Within DFT-r2SCAN, ScNb6Sn5 (R-3m) is found to have an imaginary part of the interband dielectric function at 3 eV of 17 and an imaginary part of the interband dielectric function at 5 eV of 14.
Within DFT-r2SCAN, SnPtPdRh (No. 216) is found to have an imaginary part of the interband dielectric function at 3 eV of 9.9 and an imaginary part of the interband dielectric function at 5 eV of 8.1.
Within DFT-r2SCAN, Ta2Rh9Cu (P4/mmm) is found to have an imaginary part of the interband dielectric function at 0.5 eV of 84, an imaginary part of the interband dielectric function at 0.75 eV of 72, an imaginary part of the interband dielectric function at 1 eV of 66, an imaginary part of the interband dielectric function at 1.25 eV of 53, an imaginary part of the interband dielectric function at 1.5 eV of 44 and an imaginary part of the interband dielectric function at 2 eV of 33.
Within DFT-r2SCAN, CuPdLa2Ge2 (No. 187) is found to have an imaginary part of the interband dielectric function at 0.5 eV of 24, an imaginary part of the interband dielectric function at 0.75 eV of 43, an imaginary part of the interband dielectric function at 1 eV of 41, an imaginary part of the interband dielectric function at 1.25 eV of 30, an imaginary part of the interband dielectric function at 1.5 eV of 17 and an imaginary part of the interband dielectric function at 2 eV of 8.6.
CaMgAgAu (F-43m) was studied in DFT-r2SCAN, where its imaginary part of the interband dielectric function at 3 eV equals 1.7 and its imaginary part of the interband dielectric function at 5 eV equals 4.0.
Within DFT-r2SCAN, Nb3Ga2C (P4132) is found to have an imaginary part of the interband dielectric function at 0.5 eV of 74, an imaginary part of the interband dielectric function at 0.75 eV of 38, an imaginary part of the interband dielectric function at 1 eV of 29, an imaginary part of the interband dielectric function at 1.25 eV of 33, an imaginary part of the interband dielectric function at 1.5 eV of 33 and an imaginary part of the interband dielectric function at 2 eV of 26.
Sr2Cu3AgGe4 (P-4m2) was studied in DFT-r2SCAN, where its imaginary part of the interband dielectric function at 3 eV equals 6.8 and its imaginary part of the interband dielectric function at 5 eV equals 7.0.
Within DFT-r2SCAN, LaGa3 (P63/mmc) is found to have an imaginary part of the interband dielectric function at 3 eV of 13 and an imaginary part of the interband dielectric function at 5 eV of 11.
Within DFT-r2SCAN, Cu2NiCa (No. 166) is found to have an imaginary part of the interband dielectric function at 3 eV of 7.6 and an imaginary part of the interband dielectric function at 5 eV of 3.7.
Ca5Sb3 (No. 193) was studied in r²SCAN+rVV10, where its imaginary part of the interband dielectric function at 0.5 eV equals 1.2, its imaginary part of the interband dielectric function at 0.75 eV equals 1.4, its imaginary part of the interband dielectric function at 1 eV equals 3.3, its imaginary part of the interband dielectric function at 1.25 eV equals 3.2, its imaginary part of the interband dielectric function at 1.5 eV equals 5.0 and its imaginary part of the interband dielectric function at 2 eV equals 6.1.
Within DFT-r2SCAN, Rh3Mg3Sb (No. 166) is found to have an imaginary part of the interband dielectric function at 0.5 eV of 34, an imaginary part of the interband dielectric function at 0.75 eV of 30, an imaginary part of the interband dielectric function at 1 eV of 28, an imaginary part of the interband dielectric function at 1.25 eV of 38, an imaginary part of the interband dielectric function at 1.5 eV of 25 and an imaginary part of the interband dielectric function at 2 eV of 22.
AgSc2YC (No. 123) was studied in DFT-r2SCAN, where its imaginary part of the interband dielectric function at 0.5 eV equals 27, its imaginary part of the interband dielectric function at 0.75 eV equals 16, its imaginary part of the interband dielectric function at 1 eV equals 12, its imaginary part of the interband dielectric function at 1.25 eV equals 12, its imaginary part of the interband dielectric function at 1.5 eV equals 14 and its imaginary part of the interband dielectric function at 2 eV equals 15.
Within r²SCAN+rVV10, Ba2Ni2Ir (R-3m) is found to have an imaginary part of the interband dielectric function at 3 eV of 9.8 and an imaginary part of the interband dielectric function at 5 eV of 4.2.
Within DFT-r2SCAN, Al7Pt4Mg3 (No. 12) is found to have an imaginary part of the interband dielectric function at 3 eV of 9.1 and an imaginary part of the interband dielectric function at 5 eV of 5.9.
Within DFT-r2SCAN, LaPt2Ga (P63/mmc) is found to have an imaginary part of the interband dielectric function at 0.5 eV of 78, an imaginary part of the interband dielectric function at 0.75 eV of 55, an imaginary part of the interband dielectric function at 1 eV of 30, an imaginary part of the interband dielectric function at 1.25 eV of 24, an imaginary part of the interband dielectric function at 1.5 eV of 13 and an imaginary part of the interband dielectric function at 2 eV of 9.2.
PtRh2YB (No. 123) was studied in DFT-r2SCAN, where its imaginary part of the interband dielectric function at 0.5 eV equals 8.9, its imaginary part of the interband dielectric function at 0.75 eV equals 13, its imaginary part of the interband dielectric function at 1 eV equals 18, its imaginary part of the interband dielectric function at 1.25 eV equals 29, its imaginary part of the interband dielectric function at 1.5 eV equals 32 and its imaginary part of the interband dielectric function at 2 eV equals 29.
Within DFT-r2SCAN, BaPdCuSn2 (P4/nmm) is found to have an imaginary part of the interband dielectric function at 3 eV of 6.7 and an imaginary part of the interband dielectric function at 5 eV of 6.3.
RuTaTi2 (No. 123) was studied in DFT-r2SCAN, where its imaginary part of the interband dielectric function at 0.5 eV equals 64, its imaginary part of the interband dielectric function at 0.75 eV equals 34, its imaginary part of the interband dielectric function at 1 eV equals 26, its imaginary part of the interband dielectric function at 1.25 eV equals 30, its imaginary part of the interband dielectric function at 1.5 eV equals 29 and its imaginary part of the interband dielectric function at 2 eV equals 24.
Within DFT-r2SCAN, Pd3Au4Al4 (Immm) is found to have an imaginary part of the interband dielectric function at 3 eV of 12 and an imaginary part of the interband dielectric function at 5 eV of 5.9.
SnZn2La8 (No. 12) was studied in DFT-r2SCAN, where its imaginary part of the interband dielectric function at 0.5 eV equals 95, its imaginary part of the interband dielectric function at 0.75 eV equals 67, its imaginary part of the interband dielectric function at 1 eV equals 50, its imaginary part of the interband dielectric function at 1.25 eV equals 42, its imaginary part of the interband dielectric function at 1.5 eV equals 33 and its imaginary part of the interband dielectric function at 2 eV equals 21.
Within DFT-r2SCAN, SnZnCo2 (No. 225) is found to have an imaginary part of the interband dielectric function at 3 eV of 8.9 and an imaginary part of the interband dielectric function at 5 eV of 9.0.
RhHf4N2 (No. 63) was studied in DFT-r2SCAN, where its imaginary part of the interband dielectric function at 3 eV equals 10 and its imaginary part of the interband dielectric function at 5 eV equals 7.5.
Within DFT-r2SCAN, Au6PtMg5 (No. 71) is found to have an imaginary part of the interband dielectric function at 0.5 eV of 106, an imaginary part of the interband dielectric function at 0.75 eV of 65, an imaginary part of the interband dielectric function at 1 eV of 50, an imaginary part of the interband dielectric function at 1.25 eV of 29, an imaginary part of the interband dielectric function at 1.5 eV of 20 and an imaginary part of the interband dielectric function at 2 eV of 14.
Within DFT-r2SCAN, InZn2Pd5 (No. 55) is found to have an imaginary part of the interband dielectric function at 0.5 eV of 34, an imaginary part of the interband dielectric function at 0.75 eV of 34, an imaginary part of the interband dielectric function at 1 eV of 41, an imaginary part of the interband dielectric function at 1.25 eV of 44, an imaginary part of the interband dielectric function at 1.5 eV of 41 and an imaginary part of the interband dielectric function at 2 eV of 18.